First-principles data

- CuC$_{2}$NH$_{2}$Br [P$\bar{1}$], two-dimensional crystal, 1 layer: PBEsol IP 4.40 eV
- (010)-oriented BaSn$_{5}$Te$_{6}$ surface [C2/m], 20.4 Å film: LDA IP 5.02 eV
- (11$\bar{2}$0)-oriented F$_{6}$LiRbRu surface [P312], 10.6 Å film: HSEsol (remark: doubtful) IP 7.50 eV
- (11$\bar{2}$0)-oriented NaO surface [P6$_{3}$/mmc], 7.4 Å film: PBEsol IP 2.82 eV
- (001)-oriented GeHfO$_{4}$ surface [P2$_{1}$2$_{1}$2], 11.0 Å film: r²SCAN IP 4.40 eV
- (001)-oriented O$_{3}$OsSr surface [C2/m], 16.4 Å film: r2SCAN+rVV10 IP 4.25 eV
- (100)-oriented Ga$_{2}$In$_{2}$S$_{5}$Se surface [C2], 9.3 Å film: r²SCAN (remark: doubtful: the cells may differ in a second way, such as a distortion that only some of them made, so their differences needn't come from the stated change) IP 6.48 eV
- BiI$_{2}$O$_{2}$Y [P4mm], two-dimensional crystal, 3 layers: r2SCAN+D3(BJ) (remark: doubtful) IP 6.50 eV
- Ga$_{6}$SSe$_{5}$, two-dimensional crystal: HSE06 (remark: doubtful) IP 6.32 eV
- (010)-oriented Cd$_{4}$HgS$_{4}$Te surface [Cm], 8.4 Å film: r2SCAN+rVV10 IP 5.92 eV
- (110)-oriented I$_{4}$In$_{2}$Sr surface [C2/m], 13.3 Å film: HSE06 IP 5.76 eV
- (010)-oriented AsIn$_{5}$Sb$_{4}$ surface [Cm], 9.1 Å film: r2SCAN+D3(BJ)-ATM IP 4.85 eV
- Hf$_{2}$S$_{8}$SnV [P2/m], two-dimensional crystal, 1 layer: r2SCAN+D3(BJ) IP 6.54 eV
- NiS$_{2}$ [P2$_{1}$/c], two-dimensional crystal, 2 layers: rVV10 IP 5.21 eV
- (11$\bar{2}$0)-oriented CaHPZn surface [R$\bar{3}$m], 8.0 Å film: r²SCAN IP 4.21 eV
- Li$_{2}$Na$_{2}$PbSb$_{2}$, (10$\bar{1}$1)-oriented film, about 8 Å thick (on the ordered crystal's own axes), with In for the outermost Li: TM IP 4.21 eV
- (11$\bar{2}$0)-oriented Cd$_{2}$S$_{3}$Se$_{2}$Zn$_{3}$ surface [R3m], 4.0 Å film: PBEsol IP 5.95 eV
- VSe2H [R3m], sheet, 2 layers: r2SCAN+D3(BJ) IP 5.67 eV
- (100)-oriented CaNRhSi surface [P4/nmm], 3.9 Å film: PBEsol IP 3.59 eV
- (11$\bar{2}$0)-oriented Al$_{5}$As$_{2}$Sb$_{3}$ surface [R3m], 6.3 Å film: HISS IP 5.67 eV
- (11$\bar{2}$0)-oriented Ga$_{4}$NP$_{3}$ surface [P3m1], 9.2 Å film: r²SCAN IP 5.51 eV
- SrAg2GeS4 [I222], (001) surface, 3.8 Å film: HISS+SOC IP 6.52 eV
- AsClSe [P6$_{3}$mc], two-dimensional crystal, 2 layers: rVV10 (remark: doubtful) IP 7.12 eV
- Ga$_{3}$In$_{3}$SSe$_{5}$ [Cm], two-dimensional crystal, 2 layers: r2SCAN+D3(BJ) (remark: doubtful) IP 5.81 eV